Simulation summary

We ran PBE0-D3(BJ)//ωB97X-D3(BJ) on the gas-phase dissociative ionization e⁻ + SH(OEt) → SH⁺ + OEt + 2 e⁻ (remark: not checked against measurements; a structure keeps a stray imaginary mode) and found that its thermochemical threshold energy at 0 K is 12.75 eV.